[r2SCAN meta-GGA] trigonal W3Ta3C2N [P3]: density of states within about 0.2 eV of the Fermi level = 0.376 states/eV per atom
[PET-OMAD-S (machine-learned potential)] L12 Pt3Ge [Pm-3m]: bulk modulus = 236 GPa